With r2SCAN meta-GGA, we obtain for NbCoAl (Pnma) a D(E) averaged from about 0.4 eV below to about 0.4 eV above EF of 0.717 states/eV per atom.